Si(110):H (1 H per top Si), etch step (*Si)SiF3 + HF(g) + HF(g) → *SiH + HF(g) + SiF4(g) (HF breaking the last Si-Si back bond, with a second HF as the proton's relay; once the site has reacted with 2 HF), 1.25 nm² slab model; transition-state theory on r2SCAN+rVV10 (remark: this method missed its lab check on barriers); log10 of the rate constant of crossing the barrier in s⁻¹ (from the adsorbed state, 25 °C): -15.4; log10 of the rate constant of crossing the barrier in s⁻¹ (from the adsorbed state, 250 °C): -3.1; log10 of the rate constant of crossing the barrier in s⁻¹ (from the adsorbed state, 600 °C): 3.5